Calculations on tetragonal MgGeAs2(100)/orthorhombic AlGaN2(010) [wurtzite (10-10)] with r2SCAN+rVV10 with HSE06 band edges yield a valence offset (film less substrate) of 2.20 eV and a conduction offset (film less substrate) of -0.671 eV.